DFT results

| Crystal | System | Theory | Remark | Energy of the parent bulk crystal relative to the bulk monoclinic (P21/c) phase [meV per cation] |
|---|---|---|---|---|
| a free-standing (101) film of 8 cation layers cut from polar orthorhombic (Pca21) HfO2 | polar axis c, with 1 × (O replaced by 2 Cl) on each face per 36 Å² cell, faces named by its polarization as cut | r2SCAN+rVV10 | not checked against measurements | 44.8 |